With r²SCAN, we obtain for Ni5Sb4O15 (P-3) a largest atomic moment of 1.64 μB, a magnetisation of 0.00 T, a size of the spin polarisation at Fermi level of 0.00 % and a lead of parallel spins over the best other order of -17 meV per magnetic atom. Calculations on Ca2FeNbO6 (P2_1/c) with r2SCAN+U yield a largest atomic moment of 4.01 μB, a magnetisation of 0.00 T and a lead of parallel spins over the best other order of -21 meV per magnetic atom. With r²SCAN, we obtain for ThFeGaH2 (P6_3/mmc) a largest atomic moment of 2.04 μB, a magnetisation of 0.47 T, a size of the spin polarisation at Fermi level of 26 % and a lead of parallel spins over the best other order of 7.4 meV per magnetic atom. Calculations on Mn7Pd9 (I4/mmm) with r²SCAN yield a largest atomic moment of 4.17 μB, a magnetisation of 0.22 T, a size of the spin polarisation at Fermi level of 28 % and a lead of parallel spins over the best other order of -149 meV per magnetic atom.